1. amorphous gallium zinc oxide with an atomic Ga:Zn ratio of 1:1, Zn atom (bonded to 4 O; 2.42 Å from the defect) at interstitial H (charge +1; as a hydroxyl; nearest metals Zn at 2.4 Å, Zn at 2.4 Å, Zn at 2.6 Å, Ga at 2.7 Å and Zn at 2.7 Å): LAK on r²SCAN geometries (remark: such values missed their lab check; a learned potential made the glass; includes a lasting rearrangement of the glass) nuclear quadrupole coupling constant C_Q of ⁶⁷Zn 15.7 MHz